Simulation summary

| Compound | Space group | System | Functional | Remark | Result |
|---|---|---|---|---|---|
| MgV2O2F8 | C2/m | sheet, 1 layer | rVV10 | doubtful | electron effective mass 7.18 m_e |
| BaCaCdPAs | Cmc2_1 | - | r2SCAN+rVV10 | doubtful: it includes the strain energy of another functional's geometry | formation energy -1.15 eV/atom |
| Pu(010) | Fddd | 9.7 Å thick film | MS-B86bl | - | work function 2.91 eV |
| Cs2CaI2Cl2 | I4/mmm | - | WC | doubtful: the cell and its end members may not have kept one structure | energy of mixing from Cs2CaI4 and Cs2CaCl4 in the I4/mmm structure 73.73 meV/atom |
| CsKAgSb | P21/m | Bi substituting for Sb, 1 in 8 | DFT (LDA) | doubtful: it includes the strain energy of another functional's geometry | substitution energy 0.30 eV |
| GeSbTe3 | R-3 | two-dimensional crystal, 1 ML | r2SCAN+D3(BJ)-ATM | - | cleavage energy 0.25 J/m2 |
| Ba3Ag2Sn2(010) | C2/m | 12.4 Å thick film | HSE12 | doubtful: it includes the strain energy of another functional's geometry | surface energy 0.59 J/m2 |
| In3GaAl2N6 | R3 | neutral In vacancy, 24-atom cell | DFT-PBEsol | doubtful | calculated widest gap near the Fermi level 0.241 eV |